First-principles data

| compound | symmetry | case | observed | functional | remark | result |
|---|---|---|---|---|---|---|
| ZnP<sub>3</sub> (zinc phosphide) | R-3m | - | - | r2SCAN | - | calculated density 3.814 g/cm3; average distance from each atom to its closest neighbor 2.262 Å; lattice parameter a 7.111 Å; lattice constant c 9.442 Å; average nearest-neighbor distance at the 6-coordinate Zn site 2.623 Å |
| Cs4NbPtF12 | P-3m1 | - | - | PBE | - | calculated density 4.500 g/cm3; average distance from each atom to its closest neighbor 2.235 Å; lattice parameter a 6.402 Å; lattice constant c 10.89 Å; average nearest-neighbor distance at the 6-coordinate Nb site 1.942 Å |
| AlBP<sub>2</sub> | P-3m1 | - | - | PBE+D3(BJ) | doubtful | calculated density 2.753 g/cm3; average distance from each atom to its closest neighbor 2.091 Å; lattice constant c 13.07 Å; average nearest-neighbor distance at the 3-coordinate P site 2.131 Å |
| Co2PdPt | P21/m | - | - | PBEsol | - | calculated density 13.48 g/cm3; average distance from each atom to its closest neighbor 2.543 Å; lattice parameter a 5.289 Å; cell length b 2.653 Å; lattice constant c 7.788 Å; angle β between the conventional lattice vectors a and c 109.1 ° |
| rock-salt CsCl | Fm-3m | +1% biaxial strain in the (001) plane | unstrained CsCl (halite type, Fm-3m): density = 3.23 g/cm³ (high-temperature phase) | PBEsol | - | calculated density 3.346 g/cm3; average distance from each atom to its closest neighbor 3.440 Å; shortest center-to-vertex distance in the Cs coordination polyhedron 3.440 Å; d<sub>max</sub> from Cs to its first coordination shell 3.485 Å; strain along the (001) plane normal -0.292 % |
| Ba2AsTaO6 | P4/mmm | - | - | r2SCAN | - | calculated density 7.365 g/cm3; average distance from each atom to its closest neighbor 2.177 Å; lattice parameter a 4.093 Å; lattice constant c 8.433 Å; average nearest-neighbor distance at the 6-coordinate As site 2.118 Å |
| rhombohedral KIO<sub>3</sub> | - | R3 starting geometry | KIO3 (P1): density = 3.9 g/cm³ (293 to 298 K) | r2SCAN | - | calculated density 4.028 g/cm3; lattice parameter a 6.233 Å |
| LaZn2Si2 | Imm2 | - | - | PBE | - | calculated density 5.704 g/cm3; average distance from each atom to its closest neighbor 2.611 Å; lattice parameter a 4.320 Å; cell length b 4.476 Å; lattice constant c 9.811 Å; average nearest-neighbor distance at the 16-coordinate La site 3.316 Å |
| intermetallic TiNiCuGa | P4mm | - | - | PBE | - | calculated density 7.232 g/cm3; average distance from each atom to its closest neighbor 2.574 Å; lattice parameter a 3.110 Å; lattice constant c 5.694 Å; average nearest-neighbor distance at the 14-coordinate Ga site 2.810 Å |
| Hf2VTiO8 | Pmm2 | - | - | PBEsol | - | calculated density 7.944 g/cm3; average distance from each atom to its closest neighbor 1.973 Å; lattice parameter a 3.440 Å; cell length b 3.475 Å; lattice constant c 10.21 Å; average nearest-neighbor distance at the 4-coordinate V site 1.936 Å |
| HfSiO<sub>4</sub> | P-6m2 | - | HfSiO4 (hafnon, zircon type, I41/amd): density = 7 g/cm³ | r2SCAN | - | calculated density 3.267 g/cm3; average distance from each atom to its closest neighbor 1.694 Å; lattice parameter a 5.809 Å; lattice constant c 9.411 Å; average nearest-neighbor distance at the 4-coordinate Hf site 1.933 Å |
| NiBe | Pm-3m | - | density = 6.252 g/cm³ (X-ray density), a = 2.608 Å (CsCl type (B2)) | PBEsol | - | calculated density 6.514 g/cm3; average distance from each atom to its closest neighbor 2.238 Å; lattice parameter a 2.584 Å; average nearest-neighbor distance at the 8-coordinate Be site 2.238 Å |
| HfTiO4 | Cmmm | - | HfTiO4 (Pbcn): density = 7.21 g/cm³ | PBEsol | - | calculated density 7.087 g/cm3; average distance from each atom to its closest neighbor 1.982 Å; lattice parameter a 6.616 Å; cell length b 6.665 Å; lattice constant c 3.086 Å; min. NN distance for Ti 1.956 Å |
| MnRuCo2Sn2 | P-3m1 | - | - | PBE | - | calculated density 9.585 g/cm3; average distance from each atom to its closest neighbor 2.618 Å; lattice parameter a 4.319 Å; lattice constant c 5.483 Å; average nearest-neighbor distance at the 11-coordinate Sn site 2.761 Å |
| ReMoO<sub>6</sub> (rhenium molybdenum oxide) | P2/m | - | - | PBE | - | calculated density 5.236 g/cm3; average distance from each atom to its closest neighbor 1.885 Å; lattice parameter a 7.383 Å; cell length b 7.587 Å; lattice constant c 7.404 Å; angle β between the conventional lattice vectors a and c 119.8 ° |
| SnTaS<sub>2</sub>Se<sub>2</sub> | P3m1 | - | - | PBE+D3(BJ) | - | calculated density 6.746 g/cm3; average distance from each atom to its closest neighbor 2.583 Å; lattice parameter a 3.497 Å; lattice constant c 12.13 Å; average nearest-neighbor distance at the 6-coordinate Ta site 2.563 Å |